Tl7Fe2O2Cl8 in I4/mmm
functional: DFT (r2SCAN)
site magnetic moment (max.): 3.53 μ_B
magnetisation μ0M: 0.00 T
abs((N_↑ − N_↓)/(N_↑ + N_↓)) at EF: 0.0 %

KZrTe2 in R3m
functional: r²SCAN+rVV10
site magnetic moment (max.): 0.56 μ_B
magnetisation μ0M: 0.00 T
magnetic energy difference ΔE = E_other − EFM (lowest-energy other order): -1.3 meV per magnetic atom

BaSrRu2O6 in P4/mmm
functional: DFT (r2SCAN)
site magnetic moment (max.): 1.16 μ_B
magnetisation μ0M: 0.39 T
abs((N_↑ − N_↓)/(N_↑ + N_↓)) at EF: 64 %
magnetic energy difference ΔE = E_other − EFM (lowest-energy other order): 11 meV per magnetic atom

CaLa3Mn3I in R-3m
functional: DFT-PBE
site magnetic moment (max.): 3.78 μ_B
magnetisation μ0M: 0.53 T
abs((N_↑ − N_↓)/(N_↑ + N_↓)) at EF: 53 %
magnetic energy difference ΔE = E_other − EFM (lowest-energy other order): 47 meV per magnetic atom